With PBE, we obtain for SnGeO4 (Cmmm) (-2% biaxial strain in the (001) plane) a strain energy of 9.150 meV atom⁻¹ and a mean in-plane stress σ∥ (positive = tensile) of -6.459 GPa.